DFT results

| Formula | Symmetry | Functional | Result |
|---|---|---|---|
| NbRu3Ga2 | P4/mmm | r2SCAN meta-GGA | average Bader volume per Nb atom 12.1 Å^3; average Bader volume per Ru atom 16.9 Å^3; average Bader volume per Ga atom 11.5 Å^3 |
| TiRh4Zn2Si | P4/mmm | r2SCAN meta-GGA | ħω_p (intraband, unscreened) 3.84 eV; minimum Drude plasma frequency over polarization directions 3.58 eV; lowest plasmon energy ħω_pl 17.58 eV; solar absorptance of an opaque sample 48 %; daylight transmittance of a 10 nm film 18 %; hyperbolic window width 0.00 eV |
| NpSeF | P-6m2 | r2SCAN meta-GGA | CBM effective mass 0.38 m_e |
| Au6Zn2Al | C2/m | r2SCAN meta-GGA | average Bader volume per Au atom 19.6 Å^3; average Bader volume per Zn atom 11.7 Å^3; average Bader volume per Al atom 6.8 Å^3 |